First-principles data

Calculations on monoclinic SrPtSb₂ [P2₁/m] with r2SCAN+rVV10 (remark: metallic, and in good metals electrons carry most of the heat) yield a Pugh ratio (K/G) of 3.08, a speed of sound (longitudinal) of 3.53 km/s, a transverse acoustic velocity of 1.68 km/s, a mean sound speed of 1.89 km/s, a Debye temperature θ_D of 189 K and a minimum lattice thermal conductivity κ_min of 0.43 W/(m·K).
With r²SCAN, we obtain for orthorhombic CrB₄ [Immm] (remark: metallic, and in good metals electrons carry most of the heat) a Pugh ratio (K/G) of 1.05, a speed of sound (longitudinal) of 12.3 km/s, a transverse acoustic velocity of 7.98 km/s, a mean sound speed of 8.75 km/s, a Debye temperature θ_D of 1340 K and a minimum lattice thermal conductivity κ_min of 4.2 W/(m·K).
Calculations on orthorhombic Ca₂Ni [Pnma] with r2SCAN+rVV10 (remark: metallic, and in good metals electrons carry most of the heat) yield a Pugh ratio (K/G) of 1.83, a speed of sound (longitudinal) of 4.09 km/s, a transverse acoustic velocity of 2.30 km/s, a mean sound speed of 2.56 km/s, a Debye temperature θ_D of 249 K and a minimum lattice thermal conductivity κ_min of 0.52 W/(m·K).
With r²SCAN, we obtain for triclinic CaBiO(PO₄) [P1̄] a Pugh ratio (K/G) of 1.89, a speed of sound (longitudinal) of 4.22 km/s, a transverse acoustic velocity of 2.35 km/s, a mean sound speed of 2.62 km/s, a Debye temperature θ_D of 324 K and a minimum lattice thermal conductivity κ_min of 0.86 W/(m·K).
Calculations on MgZrCu2 [Fm-3m] with r²SCAN (remark: metallic, and in good metals electrons carry most of the heat) yield a Pugh ratio (K/G) of 2.05, a speed of sound (longitudinal) of 5.36 km/s, a transverse acoustic velocity of 2.91 km/s, a mean sound speed of 3.25 km/s, a Debye temperature θ_D of 384 K and a minimum lattice thermal conductivity κ_min of 0.98 W/(m·K).
Calculations on Y2Rh2Al [Immm] with r²SCAN (remark: metallic, and in good metals electrons carry most of the heat) yield a Pugh ratio (K/G) of 3.23, a speed of sound (longitudinal) of 4.82 km/s, a transverse acoustic velocity of 2.26 km/s, a mean sound speed of 2.54 km/s, a Debye temperature θ_D of 278 K and a minimum lattice thermal conductivity κ_min of 0.70 W/(m·K).
With r²SCAN, we obtain for hexagonal TiVCP [P6₃mc] (remark: metallic, and in good metals electrons carry most of the heat) a Pugh ratio (K/G) of 1.38, a speed of sound (longitudinal) of 9.18 km/s, a transverse acoustic velocity of 5.57 km/s, a mean sound speed of 6.16 km/s, a Debye temperature θ_D of 807 K and a minimum lattice thermal conductivity κ_min of 2.2 W/(m·K).
Calculations on monoclinic HoMoO₄F [P2₁/c] with r²SCAN yield a Pugh ratio (K/G) of 2.26, a speed of sound (longitudinal) of 5.07 km/s, a transverse acoustic velocity of 2.68 km/s, a mean sound speed of 2.99 km/s, a Debye temperature θ_D of 372 K and a minimum lattice thermal conductivity κ_min of 1.0 W/(m·K).